Simulation summary

| Compound | Space group | System | Functional | Remark | Substitutional energy [eV] |
|---|---|---|---|---|---|
| Hf2TaS4Se2 | P-3m1, #164 | Sb_S (site 2 of 2), 1 out of 16 | HSE06+D3(BJ) | doubtful: it includes the strain energy of another functional's geometry | 3.46 |
| GeS2 (germanium disulphide) | I-42d, #122 | Mn_Ge, 1 out of 10 | SevenNet-l3i5 (machine-learned potential) | - | 0.62 |
| TiSnSe4 | P-1, #2 | In_Sn, 1 out of 4 | rVV10 | - | 0.17 |
| Ti3Se4 | P6_3/m, #176 | C_Se (6-fold site), 1 out of 16 | DFT-r2SCAN | - | 2.17 |